First-principles data

Within PBE+D3(BJ), Bi4 S3 Te3 (R3m) (-1% axial strain in the [1-100] direction) is found to have a volume of 29.1 Å³/atom. Cu1 In1 Sn1 (P3m1) was studied in PBE, where its volume equals 22.1 Å³/atom.